{"formula": "hexagonal lanthanum oxide", "case": "fluorine–vacancy defect pair (F_O–V_La), charge -3, spin 1/2, on the O site with 4 La at a mean 2.39 Å, about Cs symmetry, nucleus: La with 6 O at 2.38 to 2.73 Å and 1 F at 2.48 Å, with the most spin, mean of 2 alike", "xc": "HSE06", "remark": "hardly checked against measurements for such a metal; the orbital term is left out, and may be large; the isotropic part lacks core polarization", "isotropic HFCC for lanthanum-139 [MHz]": -6.70, "b(¹³⁹La) (A∥ = a_iso + 2b) [MHz]": 5.63}